Compound  Symmetry  lab value  Method  Remark  Formation energy [eV per atom]
CdZnSe2  P3m1  -  GGA-PBE  -  -0.64
Al2LaP  P6222  -  PET-OMat-S (machine-learned potential)  -  -0.43
GeTi2O6  C2  -  SevenNet-l3i5 (machine-learned potential)  -  -2.55
rock-salt titanium monocarbide  -  formation enthalpy -184.1 kJ/mol (298.15 K, oxygen bomb calorimetry)  revPBE  doubtful: it includes the strain energy of another functional's geometry  -0.87
Nb5TiC5  Cm  -  PET-OMat-S (machine-learned potential)  -  -0.65
WGeSi  Pmc21  -  GGA-PBEsol  -  -0.22
Sr2FeTaO6  P4/mmm  -  GGA-PBEsol  -  -2.69
RuZrSr3O7  I4mm  -  GGA-PBEsol  -  -2.63
TiSiGeNbO8  I-4m2  -  GGA-PBEsol  -  -2.50
MnSn  P213  -  DFT-LDA  doubtful: it includes the strain energy of another functional's geometry  0.26
SnHfSr2O6  P4/mmm  -  DFT-LDA  -  -3.20
ScBa2NbO6  P4/mmm  -  MACE-MPA-0 (machine-learned potential)  -  -3.17
ReTiS3Te  P3m1  -  PBE+D3(BJ)  -  -0.64
InGa2P3  P3m1  -  PET-OMAD-S+D3(BJ) (machine-learned potential)  -  -0.27
NbWC2  P4/mmm  -  GGA-PBEsol  -  -0.23
antifluorite magnesium germanide  Fm-3m  formation enthalpy -27.53 kcal/mol (298 K)  SevenNet-0 (machine-learned potential)  -  -0.28